Calculated properties

[r2SCAN] Sr5Pd2In (I4/mcm): mean net atomic charge of Sr from Bader analysis = 1.21 e, mean net atomic charge of Pd from Bader analysis = -1.74 e, mean net atomic charge of In from Bader analysis = -2.55 e
[r2SCAN] LaY2Sn7 (Cmmm): imaginary dielectric function ε2 (interband only) at 0.5 eV = 96, imaginary dielectric function ε2 (interband only) at 0.75 eV = 65, imaginary dielectric function ε2 (interband only) at 1 eV = 51, imaginary dielectric function ε2 (interband only) at 1.25 eV = 43, imaginary dielectric function ε2 (interband only) at 1.5 eV = 35, imaginary dielectric function ε2 (interband only) at 2 eV = 24